{"compound": "Al(CH₃)₃ on the (321) surface of molybdenum precovered with 7.2 CH₃ species per nm²", "system": "1.11 nm² cell", "method": "r²SCAN+rVV10//rev-vdW-DF2", "remark": "the same calculation in rev-vdW-DF2 missed its lab check on clean surfaces; it may split as it lands; an adsorbed state may be short-lived; the search may have missed a lower arrangement of the layer; it binds differently on the clean surface", "ΔE_ads relative to the clean surface (positive = weaker adsorption) [eV]": 2.14}
{"compound": "monoclinic HfO₂", "space_group": "P2₁/c, No. 14", "system": "Si–Sc complex (Si_{Hf}–Sc_{Hf}), charge 0, spin 1/2, about C1 symmetry, nucleus: Hf with 7 O at 2.03 to 2.25 Å, 2.21 Å from the atom with the most spin", "method": "DD-PBE0 on HSE06 geometries", "remark": "a lower, rearranged state exists", "site spin magnetisation (Voronoi-cell integration) [electrons]": -0.015}